Calculated properties

Compound; Space group; System; Functional; Remark; Result
In2AlAs3(010); Imm2, no. 44; film thickness 6.3 Å; WC; doubtful: it includes the strain energy of another functional's geometry; E_surf 0.6 J m⁻²
BiSbSTe2; R3m, no. 160; two-dimensional (2D) nanosheet, 2 monolayers; r2SCAN+D3(BJ); doubtful; IP 5.0 eV
CuAu2; C2/c; (001) surface, 6.8 Å film; GGA-PBEsol; -; electron work function 5.1 eV
FeTi2P2Cl2; Cm, no. 8; -; GGA-PBEsol; doubtful; volume per atom 17 Å³ per atom
Al2Ge2O7(001); C2/c, no. 15; film thickness 9.1 Å; SevenNet-0 (machine-learned potential); -; E_surf 1.1 J m⁻²
Al2CS; R3m, no. 160; N on the C site (N_C), at a (0001) biaxial strain of -2% (ordered structure's axes), site fraction 1/7; GGA-PBE; -; "lattice parameter a 3.386 Å; c-axis lattice parameter 18.25 Å; average of the 4 shortest interatomic distances from the doping site 1.971 Å; per-atom volume change ΔV/V0 -0.725 %"
Hg2SSe; P-4m2, no. 115; neutral Hg vacancy (V_Hg), pure-element reservoirs, 32-atom supercell; GGA-PBEsol; -; E_f 1.9 eV
platinum(IV) fluoride (PtF4); Fdd2, no. 43; (010)-oriented surface, film thickness 9.6 Å; WC; doubtful: it includes the strain energy of another functional's geometry; E_surf 0.9 J m⁻²
ZnMgSeTe; P3m1, no. 156; neutral native Te interstitial (Te_i), 36-atom host supercell; GGA-PBE; -; maximum displacement of a host atom from its unrelaxed position 1.526 Å
In2GaSb3; Imm2; (010) surface, 6.8 Å film; HSE; -; E_vac − E_CBM 4.2 eV
MoReS2Se2; Cm, no. 8; -; rev-vdW-DF2; -; volume per atom 19 Å³ per atom
RbNaF2; R-3m, no. 166; neutral F vacancy (V_F), 28-atom host supercell; r²SCAN; -; "net spin magnetic moment per cell 1.001 μ_B; highest spin magnetic moment among all atomic sites 0.028 μ_B"
boron monophosphide (BP); -; neutral B on the P site (B_P) in a sheet, 32-atom host supercell; GGA-PBE; -; E_vac − E_CBM 5.2 eV
CSi3(11-20); R3m, no. 160; film thickness 6.8 Å; PET-OMat-S (machine-learned potential); -; E_surf 0.9 J m⁻²
Ge4Te3Se; -; two-dimensional (2D) nanosheet; HSE06@PBE; -; IP 4.5 eV
ZrHfO4; I-4m2; (100) surface, 6.0 Å film; GGA-PBE; -; computed lowest direct bandgap 3.888 eV
TlGaSeTe; P4/mbm; (100) surface, 8.5 Å film; GGA-PBE; -; E_surf 0.1 J m⁻²
InSbSeTe2; R3m, no. 160; -; PBE+D3(BJ); -; volume per atom 29 Å³ per atom
Y2AlSi2(100); Immm, no. 71; film thickness 8.2 Å; r²SCAN; -; E_surf 1.5 J m⁻²
ScInGe2O7; C2, no. 5; -; HSE; -; computed VBM–CBM gap 4.5 eV
Ti2HfCN2(10-10); P-3m1, no. 164; film thickness 5.3 Å; DFT-LDA; -; electronic DOS in a window of about ±0.2 eV centered on the Fermi energy 0.551 states/eV per atom
CuIn2PS2; I-4m2; (100) surface, 4.0 Å film; GGA-PBEsol; -; E_vac − E_CBM 4.2 eV
Cd4ZnSe3S2; Cm, no. 8; -; HSE06@PBE; -; computed VBM–CBM gap 1.6 eV
CdCl2-type cadmium(II) bromide; -; neutral native Br interstitial (Br_i), supercell of 36 atoms, under bromine-rich conditions; vdW-DF-cx; doubtful: it includes the strain energy of another functional's geometry; E_f 1.5 eV
ScVS2Se2; P3m1; neutral S-on-Se antisite (next to 3 Sc), 24-atom cell; r2SCAN+rVV10; -; "electronic DOS in a window of about ±0.4 eV centered on the Fermi energy 0.364 states/eV per atom; spin polarisation of the electronic states near the Fermi level 11.20 %; net spin magnetic moment per cell 3.445 μ_B; highest spin magnetic moment among all atomic sites 0.935 μ_B"
Sb4Se3Te3; -; Bi substituting for Se (site 3 of 3) in a sheet, 1 in 6; r²SCAN; doubtful; substitution energy 1.2 eV
Na3SbSeS3; R3m, no. 160; -; GGA-PBE; -; volume per atom 25 Å³ per atom
Na3AgO; R-3m; -; GGA-PBEsol; -; "lattice parameter a 6.503 Å; c-axis lattice parameter 7.960 Å"
FeCoB2(010); Pmc2_1, no. 26; film thickness 11.7 Å; GGA-PBEsol; -; "mean NN distance 1.929 Å; extent of the slab's atomic coordinates along the surface normal 10.69 Å; shortest interatomic distance 1.709 Å"
InMnH3; R3m; Fe substituting for Mn, 25% Fe; GGA-PBEsol; -; "lattice parameter a 4.729 Å; c-axis lattice parameter 6.150 Å; average of the 6 shortest interatomic distances from the doping site 1.697 Å; per-atom volume change ΔV/V0 -0.518 %"
BiSbSe2Te; P2/m; sheet, 2 layers; r2SCAN+rVV10; -; IP 5.5 eV
NaCuCl2; P3m1, no. 156; -; GGA-PBE; -; "lattice parameter a 4.050 Å; c-axis lattice parameter 6.846 Å; ρ_calc 2.688 g/cm3; mean NN distance 2.428 Å; shortest interatomic distance 2.339 Å"